Computed values

When MgBeTe2 in I-42d, tetragonal is calculated with DFT (r2SCAN), the density is 4.32 g/cm³, the energy above competing phases is 39 meV/atom and the cohesive energy is 3.24 eV/atom.

We ran hybrid DFT (HSE06) on BaPdS2 in I41/amd, tetragonal and found that its theoretical band gap is 1.99 eV.

When the MnGaN2 (101) surface in I-42d, tetragonal is calculated with DFT (r2SCAN), the surface energy is 1.84 J/m2.

When MnRuGa2 in I4/mmm, tetragonal is calculated with DFT (r2SCAN), the energy of formation is -0.31 eV/atom.